First-principles data

DFT (PBEsol) run on (Sr, W):Hf0.5Zr0.5O2, antipolar orthorhombic Pbca, Sr/(all cations) = 6.25%, W/(all cations) = 6.25%, zero pressure, one Hf14Zr14Sr2W2O64 SQS (remark: not checked against measurements) finished: calculated energy gap (counting any defect levels) = 2.40 eV
r²SCAN+rVV10 run on layered hexagonal AlN co-doped with 8.33 cat% Zn and 8.33 cat% Ti, held flat, -3% biaxial strain relative to the wurtzite phase's (0001) plane, one Al40Zn4Ti4N48 SQS cell (remark: the same calculation in HSE06 missed its lab check) finished: calculated energy gap (counting any defect levels) = 1.61 eV
HSE06 hybrid DFT run on tetragonal P42/nmc ZrO2 co-doped with Al on 6.25% of cation sites and Cl on 3.12% of anion sites, zero pressure, one Zr30Al2O62Cl2 SQS (remark: not checked against measurements; the tetragonal cell is distorted, and is tetragonal only on average) finished: calculated energy gap (counting any defect levels) = 5.65 eV
DFT-LDA run on Hf0.5Zr0.5O2:(Mg,Ta) in the polar Pca2₁ phase, on 3.12% and 6.25% of cation sites respectively, zero pressure, one Zr15Hf14Ta2MgO64 SQS (remark: not checked against measurements) finished: calculated energy gap (counting any defect levels) = 3.64 eV
r²SCAN+rVV10 run on layered hexagonal (held flat) ZnS with Mg on 33.3% of the cation sites, stress-free, one quasi-random Zn32Mg16S48 cell (remark: the same calculation in HSE06 missed its lab check) finished: calculated energy gap (counting any defect levels) = 2.10 eV
HSE06 on r²SCAN+rVV10 geometries run on ZrO2:(Al,W) in the polar Pca2₁ phase, on 6.25% and 3.12% of cation sites respectively, zero pressure, one Zr29Al2WO64 SQS (remark: not checked against measurements) finished: calculated energy gap (counting any defect levels) = 4.12 eV
r²SCAN+rVV10 run on monoclinic (P21/c) Hf0.5Zr0.5O2 with Sr on 3.12% of the cation sites, compensating vacancies on 1.56% of the O sites and uncompensated vacancies on 3.12% of the O sites, stress-free, one quasi-random Zr16Hf15SrO61 cell (remark: not checked against measurements) finished: calculated energy gap (counting any defect levels) = 1.04 eV
DD-PBE0 on r²SCAN+rVV10 geometries run on perovskite CaTiO3 supercell of 8 formula units with 1 Ti replaced by Sc and 1 H added interstitially, relaxed to zero stress, lowest-energy configuration sampled, SG P1 (remark: not checked against measurements) finished: calculated energy gap = 3.99 eV
r²SCAN+rVV10 run on non-polar orthorhombic (Pbcn) HfO2 with N on 1.56% of the anion sites and H on 1.56% of the anion sites, Hf32O62NH periodic cell, no epitaxial constraint, relaxed lattice (remark: not checked against measurements) finished: calculated energy gap (counting any defect levels) = 4.49 eV
HSE06 on r²SCAN+rVV10 geometries run on SnS-type monolayer of SnGeTe2 (Ge and Te above, Sn and Te below), polar input structure, geometry optimized (remark: not checked against measurements) finished: calculated energy gap = 1.18 eV
HSE06 on r²SCAN+rVV10 geometries run on bilayer of WSiGeN4 (N-Ge-N-W-N-Si-N from the bottom) on WSiGeN4 (N-Si-N-W-N-Ge-N from the bottom) in AbBcBbA BaAcAaB stacking, stacking listed bottom to top, anions in uppercase (remark: not checked against measurements) finished: calculated energy gap = 2.10 eV
HSE06 on r²SCAN+rVV10 geometries run on wurtzite AlN co-doped with Ca (16.7% of cation sites) and Ti (16.7% of cation sites), (0001) epitaxial film, biaxial strain of -3%, alloy modelled by one Al32Ca8Ti8N48 SQS, spatially uniform P reversal passing through hexagonal BN-like layers finished: calculated energy gap (at the transition state) = 2.35 eV
optB86b-vdW run on a bilayer of GaSe-type Ga2SSe (Se-Ga-Ga-S from the bottom) on GaSe in AbbA CbbC stacking, sites lettered from the bottom, anions in capitals, strained to a common lattice (remark: not checked against measurements) finished: calculated energy gap = 1.55 eV
HSE06 on r²SCAN+rVV10 geometries run on layered hexagonal GaN co-doped with 4.17 cat% Zn and 4.17 cat% Sn, held flat, zero pressure, one Ga44Zn2Sn2N48 SQS (remark: this method missed its lab check) finished: calculated energy gap (counting any defect levels) = 2.49 eV
HSE06 on r²SCAN+rVV10 geometries run on RP-phase Sr4Ti3O10 co-doped with 1 La at the Sr site and 1 Sc at the Ti site per 2 f.u., relaxed to zero stress, lowest-energy configuration sampled, SG P1 (remark: not checked against measurements; the Ruddlesden-Popper cell can't hold tilts that may lower it) finished: calculated energy gap = 3.49 eV
r²SCAN+rVV10 run on perovskite BaZrO3 with 1 Nb for Zr and 1 N for O in 8 formula units, lowest arrangement found, stress-free, space group P4 (remark: not checked against measurements) finished: calculated energy gap = 2.83 eV
DD-PBE0 on r²SCAN+rVV10 geometries run on (Ti_Mg)_2(Li_Mg)_4 in rock-salt MgO, 16-f.u. cell, space group C2/m, lowest-energy configuration sampled, fully relaxed at zero pressure (remark: not checked against measurements) finished: calculated energy gap = 5.91 eV
r²SCAN+rVV10 run on perovskite SrZrO3 with 6 Hf for Zr in 8 formula units, one quasi-random cell, stress-free, space group P21/m (remark: not checked against measurements) finished: calculated energy gap = 4.59 eV
HSE06 on r²SCAN+rVV10 geometries run on antipolar orthorhombic (Pbca) ZrO2 with N on 1.56% of the anion sites and H on 1.56% of the anion sites, Zr32O62NH periodic cell, no epitaxial constraint, relaxed lattice (remark: not checked against measurements) finished: calculated energy gap (counting any defect levels) = 4.85 eV
DFT (PBEsol) run on cation-deficient rocksalt ZnO with 12.5% Al and 6.25% compensating vacancies on the cation sublattice, zero pressure, one Zn39Al6O48 SQS (remark: the same calculation in HSE06 missed its lab check) finished: calculated energy gap (counting any defect levels) = 1.24 eV
HSE06 on r²SCAN+rVV10 geometries run on rock salt ZnO with Mn on 16.7% of the cation sites, stress-free, one quasi-random Zn40Mn8O48 cell (remark: this method missed its lab check; a structure has almost no gap, so the k-mesh may be too coarse) finished: calculated energy gap (counting any defect levels) = 1.01 eV
HSE06 on r²SCAN+rVV10 geometries run on HfO2:Pr (6.25 cat%) in the monoclinic P21/c phase with compensating V_O on 1.56% of sites, zero pressure, one Hf30Pr2O63 SQS (remark: not checked against measurements; 4f levels left out) finished: calculated energy gap (counting any defect levels) = 5.07 eV
HSE06 on r²SCAN+rVV10 geometries run on Gd-substituted polar orthorhombic HfO2 with Gd on 12.5% of cation sites and 3.12% of the O sites vacant to compensate it, (111) film under 0% biaxial strain, one quasirandom Hf28Gd4O62 supercell, lowest of the unconstrained polarization-reversal paths found, 32 f.u. reversed (remark: 4f levels left out) finished: calculated energy gap (at the transition state) = 5.58 eV
HSE06 on r²SCAN+rVV10 geometries run on antipolar orthorhombic (Pbca) HfO2 with In on 6.25% of the cation sites and compensating vacancies on 1.56% of the O sites, clamped to the polar phase's (111) plane at +2% biaxial strain, in its own lowest orientation, one quasi-random Hf30In2O63 cell (remark: not checked against measurements) finished: calculated energy gap (counting any defect levels) = 5.40 eV
HSE06 on r²SCAN+rVV10 geometries run on non-polar orthorhombic (Pbcn) Hf0.5Zr0.5O2 with Se on 6.25% of the anion sites, zero pressure, one Hf16Zr16O60Se4 SQS (remark: not checked against measurements) finished: calculated energy gap (counting any defect levels) = 3.64 eV
HSE06 on r²SCAN+rVV10 geometries run on tetragonal P42/nmc HfO2 co-doped with Al on 3.12% of cation sites and H on 1.56% of anion sites, zero pressure, one Hf31AlO63H SQS (remark: not checked against measurements; the tetragonal cell is distorted, and is tetragonal only on average) finished: calculated energy gap (counting any defect levels) = 5.99 eV
HSE06 on r²SCAN+rVV10 geometries run on polar orthorhombic (Pca21) ZrO2 with N on 3.12% of the anion sites and compensating vacancies on 1.56% of the O sites, (111) film at -2% biaxial strain, Zr32O61N2 cell, lowest unconstrained path found for polarization reversal in 32 formula units finished: calculated energy gap (at the transition state) = 4.78 eV
DFT-LDA run on layered hexagonal GaN co-doped with 4.17 cat% Be and 4.17 cat% Zr, held flat, zero pressure, one Ga44Be2Zr2N48 SQS (remark: the same calculation in HSE06 missed its lab check) finished: calculated energy gap (counting any defect levels) = 1.67 eV
HSE06 on r²SCAN+rVV10 geometries run on Hf0.5Zr0.5O2:(Ge,Ce) in the polar Pca2₁ phase, on 6.25% and 6.25% of cation sites respectively, unstressed, one Hf14Zr14Ge2Ce2O64 SQS, +P to −P along the lowest unconstrained path located, 32 f.u. switched finished: calculated energy gap (at the transition state) = 3.95 eV
HSE06 on r²SCAN+rVV10 geometries run on wurtzite AlN co-doped with Be (25% of cation sites) and Hf (25% of cation sites), unstressed, one Al24Be12Hf12N48 SQS, +P to −P along the lowest unconstrained path located, 48 f.u. switched finished: calculated energy gap (at the transition state) = 3.19 eV
HSE06 hybrid DFT run on cation–anion codoped Pca2₁ Hf0.5Zr0.5O2 (La on 6.25% of cation sites, Cl on 3.12% of anion sites), zero pressure, one Hf15Zr15La2O62Cl2 SQS (remark: not checked against measurements) finished: calculated energy gap (counting any defect levels) = 5.41 eV
r²SCAN+rVV10 run on vacancy-compensated Al-doped Hf0.5Zr0.5O2 in the antipolar Pbca structure, 12.5% Al on cation sites, 3.12% V_O on O sites, polar-phase (001) in-plane lattice, ε∥ = -2%, this phase in its lowest-energy epitaxial orientation, single quasirandom Hf14Zr14Al4O62 supercell (remark: not checked against measurements) finished: calculated energy gap (counting any defect levels) = 4.17 eV